DFT results

Formula & Symmetry & System & Theory & Remark & Result \\
\hline
SiC & F-43m & (111) ISF, 2% in-plane biaxial tension (strain), periodic images 50 Å apart & HSE06 on r²SCAN geometries & not checked against measurements; a shift away from the gap comes only from the repetition; not converged with the faults' spacing & theoretical band gap reduction -0.003 eV; valence band maximum relative to that of the perfect crystal 0.015 eV; conduction band offset relative to the perfect crystal (positive upward) 0.018 eV \\
AlN & P6_3mc & (10-10) inversion domain boundary with the IDB* structure, periodic images 30 Å apart & HSE06 on r²SCAN geometries & not checked against measurements & theoretical band gap reduction 0.085 eV; valence band maximum relative to that of the perfect crystal 0.073 eV; conduction band offset relative to the perfect crystal (positive upward) -0.012 eV; theoretical Eg without the fault 5.596 eV \\
ZnO & P6_3mc & T2 (I3) stacking fault on (0001), periodic images 52 Å apart & TASK on r²SCAN geometries & not checked against measurements & theoretical band gap reduction 0.073 eV; valence band maximum relative to that of the perfect crystal 0.040 eV; conduction band offset relative to the perfect crystal (positive upward) -0.033 eV \\
InAs & F-43m & (111) ISF, biaxially compressed by 2% in the plane, recurring with a period of 50 Å & TASK on r²SCAN geometries & not checked against measurements; a shift away from the gap comes only from the repetition & theoretical band gap reduction -0.004 eV; valence band maximum relative to that of the perfect crystal 0.006 eV; conduction band offset relative to the perfect crystal (positive upward) 0.011 eV \\
AlAs & F-43m & antiphase boundary on (110), after sliding sideways from the ideal structure, under 2% tensile biaxial strain in the plane, repeated every 30 Å & DFT (r2SCAN) & not checked against measurements & theoretical band gap reduction 0.512 eV; valence band maximum relative to that of the perfect crystal 0.428 eV; conduction band offset relative to the perfect crystal (positive upward) -0.085 eV \\
BAs & F-43m & (111) ISF, 2% in-plane biaxial tension (strain), periodic images 47 Å apart & TASK on r²SCAN geometries & not checked against measurements; a shift away from the gap comes only from the repetition & theoretical band gap reduction -0.031 eV; valence band maximum relative to that of the perfect crystal -0.017 eV; conduction band offset relative to the perfect crystal (positive upward) 0.014 eV \\
CdS & P6_3mc & I2 stacking fault on (0001), compressed by 3% perpendicular to the plane, with the work term for that constant stress included, periodic images 53 Å apart & HSE06 on r²SCAN geometries & not checked against measurements & theoretical band gap reduction 0.035 eV; valence band maximum relative to that of the perfect crystal 0.012 eV; conduction band offset relative to the perfect crystal (positive upward) -0.023 eV; theoretical Eg without the fault 2.278 eV \\
InSb & F-43m & antiphase domain boundary on (110), after lateral rigid-body translation from the ideal structure, 2% in-plane biaxial tensile strain, fault spacing 30 Å & HSE06 on r²SCAN geometries & not checked against measurements; the cell has little or no gap; a shift away from the gap comes only from the repetition & theoretical band gap reduction 0.046 eV; valence band maximum relative to that of the perfect crystal 0.223 eV; conduction band offset relative to the perfect crystal (positive upward) 0.177 eV \\
InP & F-43m & (111) ISF, periodic images 48 Å apart & DFT (r2SCAN) & not checked against measurements; a shift away from the gap comes only from the repetition & theoretical band gap reduction -0.004 eV; valence band maximum relative to that of the perfect crystal 0.009 eV; conduction band offset relative to the perfect crystal (positive upward) 0.013 eV \\
ZnS & F-43m & (111) ISF, biaxially compressed by 2% in the plane, recurring with a period of 44 Å & HSE06 on r²SCAN geometries & not checked against measurements; a shift away from the gap comes only from the repetition & theoretical band gap reduction -0.003 eV; valence band maximum relative to that of the perfect crystal 0.004 eV; conduction band offset relative to the perfect crystal (positive upward) 0.008 eV \\
GaP & F-43m & coherent twin boundary on (111), a rotation twin, under 3% compressive strain along the plane's normal, counting the work against that constant stress, repeated every 34 Å & TASK on r²SCAN geometries & not checked against measurements; a shift away from the gap comes only from the repetition & theoretical band gap reduction 0.006 eV; valence band maximum relative to that of the perfect crystal -0.008 eV; conduction band offset relative to the perfect crystal (positive upward) -0.014 eV \\
GaN & F-43m & twin lamella three spacings thick on (111), both faces together, repeated every 55 Å & DFT (r2SCAN) & not checked against measurements; a shift away from the gap comes only from the repetition & theoretical band gap reduction 0.019 eV; valence band maximum relative to that of the perfect crystal 0.029 eV; conduction band offset relative to the perfect crystal (positive upward) 0.011 eV \\
Ge & Fd-3m & hexagonal stacking inclusion, four layers thick, on (111), both interfaces combined, period 53 Å & HSE06 on r²SCAN geometries & not checked against measurements & theoretical band gap reduction 0.258 eV; valence band maximum relative to that of the perfect crystal 0.088 eV; conduction band offset relative to the perfect crystal (positive upward) -0.170 eV; theoretical Eg without the fault 0.752 eV \\